- ScZnGa (P$\bar{6}$2m, no. 189): PET-OMat-S (machine-learned potential) minimum optical phonon frequency ω$_{min}$ at the Γ point (imaginary modes negative) 61.46 cm⁻¹
- cubic Laves phase YCo2 (Fd-3m): MACE-MPA-0 (machine-learned potential) minimum optical phonon frequency ω$_{min}$ at the Γ point (imaginary modes negative) 89.01 cm⁻¹